Compound; Case; Theory; Remark; Result
(101) surface of α-cristobalite SiO2 with a single-silanol density of 4.9 nm⁻²; "etch step (*O)3TiF + HF(g) + H2O(g) → (*O)2TiF2···*OH + H2O(g) (HF adding across the Ti-O back bond, with H2O as the proton's relay; Ti in place of the reacting Si atom), 1.63 nm² supercell"; r2SCAN+rVV10; -; "ZPE correction to the transition-state energy relative to the separated reactants 0.17 eV; ZPE contribution to the overall reaction energy (reactants and products both separated) 0.11 eV"
glassy Hf2Si2O5N2; reaction Hf-N + H2O → Hf-OH + H-N of one molecule with one Hf-N bond, at one 2.08 Å bond picked for a low transition state and for a low product, with the attacked Hf bonded to 3 N and 2 O, and the leaving N to 1 Si and 2 Hf at angles of 97° and 117° to the bond; r2SCAN+rVV10; "a learned potential made the glass; other bonds change too; the attacked bond doesn't fully break"; "ZPE correction to the barrier measured from the separated reactants (free gas and empty glass) -0.01 eV; ZPE(products) − ZPE(free reactant molecule) − ZPE(empty glass) 0.12 eV"
amorphous SiBCN with 8% H (modelled as Si28B24N54C8H10); reaction Si-C + H2O → Si-OH + H-C of one molecule with one Si-C bond, at one 1.9 Å bond picked as typical, with the attacked Si bonded to 2 N and 2 C, and the leaving C to 2 B and 2 Si at angles of 95°, 115° and 130° to the bond; r2SCAN+rVV10; "the glass is a bond-switching model; other bonds change too; this glass's gap and easiest reactions may be those of defects; the attacked bond doesn't fully break"; "ZPE correction to the barrier measured from the separated reactants (free gas and empty glass) 0.00 eV; ZPE(products) − ZPE(free reactant molecule) − ZPE(empty glass) 0.10 eV"